First-principles data

With PBEsol on HSE06 geometries, we obtain for a molybdenum atom occupying an aluminum lattice site (Mo_Al) in w-AlN (charge +2, spin 1/2, about Cs symmetry, nucleus: N with 1 Mo at 1.91 Å and 3 Al at 1.94 to 1.97 Å, 1.91 Å from the atom with the most spin, mean of 2 alike) a ¹⁴N isotropic hyperfine coupling constant of -1.68 MHz, a nitrogen-14 anisotropic hyperfine parameter (A∥ − a)/2 of 2.79 MHz, a quadrupolar coupling constant CQ for nitrogen-14 of -0.66 MHz and an atomic spin population (Voronoi partitioning) of 0.053 electrons.

Calculations on an aluminum atom occupying a boron lattice site (Al_B) in hexagonal BN (at the measured lattice, charge -1, spin 1/2, about Cs symmetry, nucleus: N with 2 B at 1.41 Å and 1 Al at 1.79 Å, 3.34 Å from the atom with the most spin) with r2SCAN on HSE06 geometries (remark: this charge is never the stable one; in a test radical the isotropic part was over 25% off the all-electron value) yield a ¹⁴N isotropic hyperfine coupling constant of 13.5 MHz and a nitrogen-14 anisotropic hyperfine parameter (A∥ − a)/2 of 2.73 MHz.

With DD-PBE0 on HSE06 geometries, we obtain for the manganese–fluorine complex (Mn_Ga–F_i) in wurtzite GaN (space group P63mc) (charge +2, spin 1/2, about Cs symmetry, nucleus: N with 1 Mn at 1.56 Å and 1 Ga at 2.03 Å, 1.56 Å from the atom with the most spin) (remark: may be spin-contaminated) a ¹⁴N isotropic hyperfine coupling constant of -18.2 MHz, a nitrogen-14 anisotropic hyperfine parameter (A∥ − a)/2 of -17.3 MHz, a quadrupolar coupling constant CQ for nitrogen-14 of 4.44 MHz and an atomic spin population (Voronoi partitioning) of -0.391 electrons.

Calculations on an osmium atom occupying a silicon lattice site (Os_Si) in β-Si3N4 (space group P63/m) (charge +1, spin 1/2, about Cs symmetry, nucleus: N with 2 Si at 1.74 to 1.76 Å and 1 Os at 1.84 Å, 1.84 Å from the atom with the most spin) with r2SCAN on HSE06 geometries (remark: in a test radical the isotropic part was over 25% off the all-electron value) yield a ¹⁴N isotropic hyperfine coupling constant of -0.50 MHz and a nitrogen-14 anisotropic hyperfine parameter (A∥ − a)/2 of 0.89 MHz.